Simulation summary

## Bi3SbTe6, sheet, +1.5% biaxial strain in its plane
PBE+D3(BJ) results
remark: doubtful
electron affinity: 3.81 eV

## TlGaSSe, sheet
DFT (LDA) results
remark: doubtful
electron affinity: 5.31 eV

## aluminium trichloride (AlCl3), sheet, -1% biaxial strain in its plane
DFT-PBE results
electron affinity: 2.38 eV

## tungsten(IV) sulfide (WS2), sheet, +2% biaxial strain in its plane
DFT-PBEsol results
electron affinity: 4.00 eV